First-principles data

AlTi2O in P63/mmc, dilute Ge solute by r2SCAN (remark: it replaces Al) -> heat of solution at saturation 0.53 eV, change of volume -1.7 Å³ per solute atom
CoNi3Si4 in P21/m, dilute Ga solute by r2SCAN (remark: it replaces Si) -> heat of solution at saturation 0.28 eV, change of volume 2.4 Å³ per solute atom
Zn3Ca5 in I4/mcm, dilute Mn solute by r2SCAN (remark: it replaces Zn) -> heat of solution at saturation 0.58 eV, change of volume 8.1 Å³ per solute atom, solute moment -4.7 μB
stannite-type SnHgCu2Te4, dilute Pd solute by r2SCAN+rVV10 (remark: it replaces Hg) -> heat of solution at saturation 0.97 eV, change of volume -17.4 Å³ per solute atom
Al3RuSc2 in P63/mmc, dilute Mn solute by r2SCAN (remark: it replaces Ru) -> heat of solution at saturation -0.04 eV, change of volume 3.3 Å³ per solute atom, solute moment 3.5 μB
δ-TaN, dilute Zn solute by r2SCAN (remark: it replaces Ta) -> heat of solution at saturation 0.20 eV, change of volume -2.2 Å³ per solute atom
YbLiSb in Pnma, dilute Ta solute by r2SCAN (remark: it replaces Yb) -> heat of solution at saturation 2.53 eV, change of volume -16.6 Å³ per solute atom, solute moment 1.7 μB
Ti6C2O in P42/mnm, dilute Al solute by r2SCAN (remark: it replaces Ti) -> heat of solution at saturation 2.35 eV, change of volume -1.1 Å³ per solute atom
Ni13La3B2 in P6/mmm, dilute Al solute by r2SCAN (remark: it replaces Ni) -> heat of solution at saturation 0.09 eV, change of volume 3.5 Å³ per solute atom
Sn3Pt2 in P63/mmc, dilute In solute by r2SCAN (remark: it replaces Sn) -> heat of solution at saturation 0.05 eV, change of volume -0.9 Å³ per solute atom
Al2Sr3Ge2 in Immm, dilute P solute by r2SCAN (remark: it replaces Ge) -> heat of solution at saturation 0.62 eV, change of volume -10.1 Å³ per solute atom
lautite (CuAsS), dilute Sn solute by r2SCAN (remark: it replaces As) -> heat of solution at saturation 0.57 eV, change of volume 7.6 Å³ per solute atom
InMg2Sc3 in P-3m1, dilute W solute by r2SCAN (remark: it replaces In) -> heat of solution at saturation 0.50 eV, change of volume -6.9 Å³ per solute atom
orthorhombic NiGe in Pnma, dilute Ba solute by r2SCAN (remark: it replaces Ge) -> heat of solution at saturation 4.09 eV, change of volume 21.7 Å³ per solute atom
Pd3Te2 in Cmcm, dilute Al solute by r2SCAN (remark: it replaces Te) -> heat of solution at saturation 0.56 eV, change of volume -9.5 Å³ per solute atom
orthorhombic NiTiSi, dilute Mn solute by r2SCAN (remark: it replaces Ti) -> heat of solution at saturation 0.35 eV, change of volume -1.5 Å³ per solute atom, solute moment 3.5 μB